We ran transition-state theory on r2SCAN+rVV10 on tetrakis(dimethylamido)hafnium adsorbed on a full inhibitor layer of 1-hexene (bound by BuCHCH2 → C6H11* + ½ H2; 4.4 per nm²), less one molecule per cell, on bare Ru(0001) slab (1.57 nm² cell, gas at 10 Pa) (remark: not checked against measurements; with estimated vibrations) and found that its log10(equilibrium coverage) of the molecularly adsorbed species at 250 °C, as a fraction of sites and with reactions neglected is -5.9.
We ran transition-state theory on rev-vdW-DF2//r2SCAN+rVV10 on bis(cyclopentadienyl)dimethylhafnium adsorbed on a full inhibitor layer of pyridine (bound by pyridine → C5H4N* + ½ H2; 4.7 per nm²), less one molecule per cell, on bare Cu(111) (1.48 nm² cell, gas at 10 Pa) (remark: not checked against measurements; with estimated vibrations) and found that its log10(equilibrium coverage) of the molecularly adsorbed species at 250 °C, as a fraction of sites and with reactions neglected is -9.1.
When (1-ethyl-1,4-cyclohexadiene)(ethylbenzene)ruthenium adsorbed on OH-terminated a-WO$_3$ (4.1 OH/nm²) as a model for tungsten native oxide (1.46 nm² cell, gas at 10 Pa) is calculated with transition-state theory on rev-vdW-DF2//r2SCAN+rVV10 (remark: not checked against measurements; an electron probably moves on adsorption; crowded by its periodic images; one patch of a glass that a learned potential made; the adsorbed molecule is an ion), the log10(equilibrium coverage) of the molecularly adsorbed species at 250 °C, as a fraction of sites and with reactions neglected is -5.2.
We ran transition-state theory on rev-vdW-DF2//r2SCAN+rVV10 on MoCl5 adsorbed on a full inhibitor layer of (dimethylamino)trimethylsilane (bound by SiMe3(NMe2) → SiC5H14N* + ½ H2; 2.0 per nm²), less one molecule per cell, on bare Rh(111) slab (0.99 nm² cell, gas at 10 Pa) (remark: not checked against measurements; its electronic state is in doubt; r2SCAN+rVV10's magnetism here may be an artefact; with estimated vibrations) and found that its log10(equilibrium coverage) of the molecularly adsorbed species at 400 °C, as a fraction of sites and with reactions neglected is 0.0.